Simulation summary

With PET-OMat-S (machine-learned potential), we obtain for scandium orthotantalate (ScTaO4) in I-4m2 (-3% strain applied along the [100] axis) a cell volume per atom of 13 A^3/atom.